formula	symmetry	case	theory	remark	result	experiment
Pb₂CdSnTe₄	P2/m	-	LDA	-	formation enthalpy -0.31 eV/atom	-
ordered Rb₀.₅Na₀.₅Mg₀.₅Zn₀.₅As	Pmm2	-	BLYP	-	average volume per atom 28.1 Å3/atom	-
BaPbLu₄O₈	Amm2	-	r2SCAN	-	average volume per atom 14.7 Å3/atom	-
TeCl₃	Cm	-	HSE06+D3	without LO-TO splitting	highest-frequency Γ mode without LO–TO splitting 341 cm^-1	-
KCuC₂	P4/mmm	-	PBEsol	-	elastic stiffness constant C13 1.19 GPa; elastic stiffness constant C33 359.7 GPa; elastic stiffness constant C44 2.11 GPa; isotropic Poisson ratio (VRH) 0.289	-
SrHfO₃	Cmcm	(001) plane strained biaxially by -2%	PBEsol	-	E_strain 9.924 meV per atom; half-trace of the in-plane stress tensor (compression negative) -5.890 GPa	-
Mg3Ir2Cu	Cmmm	-	PBEsol	without LO-TO splitting	highest-frequency Γ mode without LO–TO splitting 360 cm^-1	-
Al4AsS3	I4/mmm	-	LDA	-	mean density of states in a window of roughly ±0.2 eV centred on E_F 0.325 states/eV per atom	-
ordered Ga₀.₇₅Al₀.₂₅As₀.₅Sb₀.₅	R3m	uniaxially strained by -1% along [11̄00]	PBEsol	without LO-TO splitting	highest-frequency Γ mode without LO–TO splitting 356 cm^-1	-
Ca₆SnSe₂S₆	Fm3̄m	-	PET-OMat-S (machine-learned potential)	-	formation enthalpy -1.75 eV/atom	-
alpha-PbO2-type CaCl₂	-	-	HSE06	-	theoretical smallest valence-to-conduction band gap at the same k-point 6.989 eV	CaCl2 (Pnnm): band gap = 10.5 eV (single crystal, XPS and quantum yield)
K₃P	P6/mmm	-	PBEsol	-	mean density of states in a window of roughly ±0.2 eV centred on E_F 0.588 states/eV per atom; mean Fermi velocity ⟨v_F⟩ 1.331 10⁵ m/s	-